Simulation summary

TiCoSi (Pnma) / PBE / mean atomic volume: 13.1 Å^3/atom
Cr₂PAs (P6̄m2, No. 187), at a pressure of 4.5 GPa / optB88-vdW / net spin moment: 1.05 μ_B/atom
Y₃ScCu₄ (Im3̄m, No. 229), biaxially strained by -0.5% in the (111) plane / PBE / density of states within about 0.2 eV of the Fermi energy: 0.656 states/eV per atom / ΔE vs. the undeformed cell: 0.432 meV per atom / ⟨σ∥⟩ (tension positive): -0.701 GPa
Y₂ScInN₄ (C2/m, No. 12) / LDA / electron effective mass m*: 0.38 m₀
CdHgZnTe3 (Imm2) / Stillinger-Weber (force field) (remark: without LO-TO splitting) / highest optical phonon frequency at Γ: 258 cm-1
WCuAl₄ (Cmme, No. 67) / PBE / density of states within about 0.4 eV of the Fermi energy: 0.519 states/eV per atom
VNb₂TaO₈ (Pm, No. 6) / WC / density of states within about 0.4 eV of the Fermi energy: 0.478 states/eV per atom / spin polarisation near the Fermi level: 33.63 % / largest on-site spin moment: 1.764 μ_B
WSTe (R3m, No. 160), biaxially strained by +0.5% in the (0001) plane / r²SCAN+rVV10 / calculated band gap Eg: 0.74 eV